8H-carborundum [P6₃mc] by G0W0 from r2SCAN, with spin-orbit coupling where it matters, averaged at 300 K, over all directions => mean hole mass by G0W0 1.22 mₑ; vs expt.: SiC (α, P63mc): hole mass = 1 m_e (weighted average)
BiMgCdAlTe2 [P63mc] by G0W0 from r2SCAN, with spin-orbit coupling where it matters, averaged at 300 K, over all directions => mean hole mass by G0W0 0.14 mₑ